DFT results

formula, symmetry, theory, remark, result
PbSiGe2, P-4m2, PBE, -, wavenumber of the lowest-lying optical phonon at the Brillouin zone centre (negative if imaginary) 50.01 cm⁻¹
NaLiCu₂Se₂, No. 99, PBEsol, without LO-TO splitting, highest Γ-point phonon frequency 217 cm⁻¹